[r2SCAN] InGaZnO4 quenched into the amorphous state at 270 K ps⁻¹, Zn atom (neighbours O at 1.89, 1.92, 2.15 and 2.38 Å; nearest metal Zn at 3.03 Å; 1.73 Å from the defect) at an O vacancy (charge +2; the missing O was bonded to 1 In, 1 Ga and 1 Zn; nearest metals Zn at 1.7 Å, In at 2.1 Å, Ga at 2.9 Å, Zn at 3.2 Å and Zn at 3.5 Å) (remark: not checked against measurements; a learned potential made the glass; includes a lasting rearrangement of the glass; without the cell's charged background, about 0.2 eV higher per unit of positive charge; with the core hole its sign may differ): initial-state Zn 1s binding-energy shift (relative to its element's mean in the defect-free film) = 0.83 eV, initial-state Zn 1s binding-energy shift (relative to the same atom without the defect) = 1.16 eV